Computed values

1. double perovskite strontium nickel tungstate (I4/m): DFT (PBEsol) (remark: doubtful) electron effective mass m* 0.70 m0
2. N-niobium pentoxide: DFT (PBEsol) electron effective mass m* 0.64 m0 [experimental value: Nb2O5 (phase not stated): electron mass 3 m_e (density-of-states)]
3. Ga2CS (P-4m2): DFT (PBEsol) electron effective mass m* 0.27 m0
4. K2ZrTiO6 (Cm), +0.8% uniaxial strain along [100]: HSE06 hybrid DFT electron effective mass m* 1.48 m0
5. Cs4Rb4ZnHgBi4 (C2/m), pressurized to 1 GPa: r2SCAN+D3(BJ) electron effective mass m* 0.26 m0
6. CsInBr3 (R-3): r2SCAN meta-GGA electron effective mass m* 0.28 m0
7. fcc argon, pressurized to 2 GPa: DFT-LDA electron effective mass m* 0.46 m0 [experimental value: Ar (solid, Fm-3m) at ambient pressure: electron mass 0.5 m_e (from Wannier series of Xe impurity, impurity exciton spectra)]
8. CdI2-type hafnium diselenide: rev-vdW-DF2 electron effective mass m* 0.42 m0
9. pyrite-type tin dioxide, sheared by +2.25% between the [110] and [001] axes: r2SCAN meta-GGA electron effective mass m* 0.17 m0 [experimental value: unstrained SnO2 (P42/mnm): electron mass 0.3 m_e (density-of-states)]
10. carbon diselenide (Pa-3), pressurized to 1 GPa: r2SCAN+rVV10 electron effective mass m* 1.54 m0
11. Sr3Mg3SeTeS4 (C2): r2SCAN meta-GGA (remark: doubtful) electron effective mass m* 0.47 m0
12. C20H14S2 (P21/c), at 1 GPa: TASK electron effective mass m* 2.85 m0